r2SCAN+SOC predicts that LiTlY2S4 (space group Cmcm) has a valence-band spin splitting of 0.00 meV, a k-linear spin-splitting coefficient of the valence band of 0.00 eV Å, a SOC-induced conduction-band spin splitting of 0.00 meV and a coefficient α of the linear-in-k spin splitting in the conduction band of 0.00 eV Å.
r2SCAN+SOC predicts that BiNaSeS (space group No. 160) has a valence-band spin splitting of 61 meV and a SOC-induced conduction-band spin splitting of 0.00 meV.
r2SCAN+SOC gives SnTiF6 (space group No. 12) a valence-band spin splitting of 0.00 meV, a k-linear spin-splitting coefficient of the valence band of 0.00 eV Å, a SOC-induced conduction-band spin splitting of 0.00 meV and a coefficient α of the linear-in-k spin splitting in the conduction band of 0.00 eV Å.
r2SCAN+SOC gives Ce2Tl3RbS6 (space group No. 12) a valence-band spin splitting of 0.00 meV, a k-linear spin-splitting coefficient of the valence band of 0.00 eV Å, a SOC-induced conduction-band spin splitting of 0.00 meV and a coefficient α of the linear-in-k spin splitting in the conduction band of 0.00 eV Å.
r2SCAN+SOC gives Zr2TeS3 (space group No. 12) a valence-band spin splitting of 0.00 meV, a k-linear spin-splitting coefficient of the valence band of 0.00 eV Å, a SOC-induced conduction-band spin splitting of 0.00 meV and a coefficient α of the linear-in-k spin splitting in the conduction band of 0.00 eV Å.
r2SCAN+SOC gives Zr2CaSrO6 (space group No. 65) a valence-band spin splitting of 0.00 meV, a k-linear spin-splitting coefficient of the valence band of 0.00 eV Å, a SOC-induced conduction-band spin splitting of 0.00 meV and a coefficient α of the linear-in-k spin splitting in the conduction band of 0.00 eV Å.
r2SCAN+SOC predicts that InF3 (space group No. 204) has a valence-band spin splitting of 0.00 meV, a k-linear spin-splitting coefficient of the valence band of 0.00 eV Å, a SOC-induced conduction-band spin splitting of 0.00 meV and a coefficient α of the linear-in-k spin splitting in the conduction band of 0.00 eV Å.
r2SCAN+SOC predicts that FrBCl4 (space group No. 31) has a valence-band spin splitting of 28 meV and a SOC-induced conduction-band spin splitting of 0.00 meV.
r2SCAN+SOC gives K2TeF6 (space group No. 159) a valence-band spin splitting of 4 meV and a SOC-induced conduction-band spin splitting of 0.00 meV.
r2SCAN+SOC predicts that C2H6N4O (space group No. 14) has a valence-band spin splitting of 0.00 meV, a k-linear spin-splitting coefficient of the valence band of 0.00 eV Å, a SOC-induced conduction-band spin splitting of 0.00 meV and a coefficient α of the linear-in-k spin splitting in the conduction band of 0.00 eV Å.
r2SCAN+SOC gives Cd3Ga2Cl8 (space group C2/m) a valence-band spin splitting of 0.00 meV, a k-linear spin-splitting coefficient of the valence band of 0.00 eV Å, a SOC-induced conduction-band spin splitting of 0.00 meV and a coefficient α of the linear-in-k spin splitting in the conduction band of 0.00 eV Å.
r2SCAN+SOC gives NaIO2F2 (space group Cmcm) a valence-band spin splitting of 0.00 meV, a k-linear spin-splitting coefficient of the valence band of 0.00 eV Å, a SOC-induced conduction-band spin splitting of 0.00 meV and a coefficient α of the linear-in-k spin splitting in the conduction band of 0.00 eV Å.
r2SCAN+SOC predicts that InZnNaCl4 (space group No. 11) has a valence-band spin splitting of 0.00 meV, a k-linear spin-splitting coefficient of the valence band of 0.00 eV Å, a SOC-induced conduction-band spin splitting of 0.00 meV and a coefficient α of the linear-in-k spin splitting in the conduction band of 0.00 eV Å.
r2SCAN+SOC gives CaSeO4 (space group No. 181) a valence-band spin splitting of 0.00 meV and a SOC-induced conduction-band spin splitting of 0.00 meV.
r2SCAN+SOC gives BiLiO2 (space group No. 72) a valence-band spin splitting of 0.00 meV, a k-linear spin-splitting coefficient of the valence band of 0.00 eV Å, a SOC-induced conduction-band spin splitting of 0.00 meV and a coefficient α of the linear-in-k spin splitting in the conduction band of 0.00 eV Å.
r2SCAN+SOC gives SrBaSi (space group No. 62) a valence-band spin splitting of 0.00 meV, a k-linear spin-splitting coefficient of the valence band of 0.00 eV Å, a SOC-induced conduction-band spin splitting of 0.00 meV and a coefficient α of the linear-in-k spin splitting in the conduction band of 0.00 eV Å.
r2SCAN+SOC predicts that C12H16N2O12 (space group No. 2) has a valence-band spin splitting of 0.00 meV, a k-linear spin-splitting coefficient of the valence band of 0.00 eV Å, a SOC-induced conduction-band spin splitting of 0.00 meV and a coefficient α of the linear-in-k spin splitting in the conduction band of 0.00 eV Å.
r2SCAN+SOC predicts that BaMg2P2 (space group Fddd) has a valence-band spin splitting of 0.00 meV, a k-linear spin-splitting coefficient of the valence band of 0.00 eV Å, a SOC-induced conduction-band spin splitting of 0.00 meV and a coefficient α of the linear-in-k spin splitting in the conduction band of 0.00 eV Å.
r2SCAN+SOC gives K3ICl2 (space group P-3m1) a valence-band spin splitting of 0.00 meV, a k-linear spin-splitting coefficient of the valence band of 0.00 eV Å, a SOC-induced conduction-band spin splitting of 0.00 meV and a coefficient α of the linear-in-k spin splitting in the conduction band of 0.00 eV Å.
r2SCAN+SOC gives Ga2Te2BrCl (space group No. 8) a valence-band spin splitting of 0.00 meV, a k-linear spin-splitting coefficient of the valence band of 0.14 eV Å and a SOC-induced conduction-band spin splitting of 0.00 meV.
r2SCAN+SOC gives Li8Sb2Te (space group Immm) a valence-band spin splitting of 0.00 meV, a k-linear spin-splitting coefficient of the valence band of 0.00 eV Å, a SOC-induced conduction-band spin splitting of 0.00 meV and a coefficient α of the linear-in-k spin splitting in the conduction band of 0.00 eV Å.
r2SCAN+SOC predicts that W2GaKO8 (space group No. 164) has a valence-band spin splitting of 0.00 meV, a k-linear spin-splitting coefficient of the valence band of 0.00 eV Å, a SOC-induced conduction-band spin splitting of 0.00 meV and a coefficient α of the linear-in-k spin splitting in the conduction band of 0.00 eV Å.
r2SCAN+SOC predicts that Ag2SiTe2Se (space group No. 36) has a valence-band spin splitting of 52 meV, a k-linear spin-splitting coefficient of the valence band of 0.24 eV Å, a SOC-induced conduction-band spin splitting of 11 meV and a coefficient α of the linear-in-k spin splitting in the conduction band of 0.56 eV Å.
r2SCAN+SOC predicts that VAgBr6 (space group No. 148) has a valence-band spin splitting of 0.00 meV, a k-linear spin-splitting coefficient of the valence band of 0.00 eV Å, a SOC-induced conduction-band spin splitting of 0.00 meV and a coefficient α of the linear-in-k spin splitting in the conduction band of 0.00 eV Å.
r2SCAN+SOC predicts that ScAsO3 (space group No. 15) has a valence-band spin splitting of 0.00 meV, a k-linear spin-splitting coefficient of the valence band of 0.00 eV Å, a SOC-induced conduction-band spin splitting of 0.00 meV and a coefficient α of the linear-in-k spin splitting in the conduction band of 0.00 eV Å.
r2SCAN+SOC gives CdLaCsS3 (space group No. 63) a valence-band spin splitting of 0.00 meV, a k-linear spin-splitting coefficient of the valence band of 0.00 eV Å, a SOC-induced conduction-band spin splitting of 0.00 meV and a coefficient α of the linear-in-k spin splitting in the conduction band of 0.00 eV Å.
r2SCAN+SOC predicts that PoCl3F (space group No. 12) has a valence-band spin splitting of 0.00 meV, a k-linear spin-splitting coefficient of the valence band of 0.00 eV Å, a SOC-induced conduction-band spin splitting of 0.00 meV and a coefficient α of the linear-in-k spin splitting in the conduction band of 0.00 eV Å.
r2SCAN+SOC gives PaTl2SbO6 (space group No. 225) a valence-band spin splitting of 0.00 meV, a k-linear spin-splitting coefficient of the valence band of 0.00 eV Å, a SOC-induced conduction-band spin splitting of 0.00 meV and a coefficient α of the linear-in-k spin splitting in the conduction band of 0.00 eV Å.
r2SCAN+SOC predicts that Ra2OCl2 (space group No. 72) has a valence-band spin splitting of 0.00 meV, a k-linear spin-splitting coefficient of the valence band of 0.00 eV Å, a SOC-induced conduction-band spin splitting of 0.00 meV and a coefficient α of the linear-in-k spin splitting in the conduction band of 0.00 eV Å.
r2SCAN+SOC gives C12H12N2OS (space group No. 4) a valence-band spin splitting of 0.00 meV and a SOC-induced conduction-band spin splitting of 0.00 meV.
r2SCAN+SOC gives C6H2CaO4S (space group No. 57) a valence-band spin splitting of 0.00 meV, a k-linear spin-splitting coefficient of the valence band of 0.00 eV Å, a SOC-induced conduction-band spin splitting of 0.00 meV and a coefficient α of the linear-in-k spin splitting in the conduction band of 0.00 eV Å.
r2SCAN+SOC predicts that NaMgTeI (space group P3m1) has a valence-band spin splitting of 0.00 meV, a SOC-induced conduction-band spin splitting of 0.00 meV and a coefficient α of the linear-in-k spin splitting in the conduction band of 0.10 eV Å.